DFT results

Calculations on CsAlTe2 (space group C2/c) with optPBE-vdW (remark: doubtful) yield a m_e* of 0.81 m_0. With PBEsol, we obtain for ScCuSSe (space group C2/m) a m_e* of 0.75 m_0. With HSE06, we obtain for CsRbK2Se2 (space group P4mm) a m_e* of 0.29 m_0. With r²SCAN, we obtain for Ga2TaAsO8 (space group Cmmm) a m_e* of 0.60 m_0. With r²SCAN, we obtain for K2LiYI6 (space group R3) (remark: doubtful) a m_e* of 2.24 m_0. Calculations on MgHg2Zn5Te8 (space group P3m1) with TASK yield a m_e* of 0.13 m_0. With PBEsol, we obtain for MgLu2HfO6 (space group R-3) a m_e* of 0.44 m_0. Calculations on Rb2HgBr3Cl (space group Cm) with HSE06 yield a m_e* of 0.37 m_0. Calculations on K2LiInCl6 (space group P-3m1) with r2SCAN+D3(BJ)-ATM yield a m_e* of 0.62 m_0. With HLE17, we obtain for Cs2GeP2 (space group Ibam) a m_e* of 1.19 m_0. With r²SCAN, we obtain for Be3CdSeTe3 (space group R3m) (remark: doubtful) a m_e* of 0.38 m_0. Calculations on KCuF2 (space group I-42d) with r²SCAN yield a m_e* of 0.59 m_0.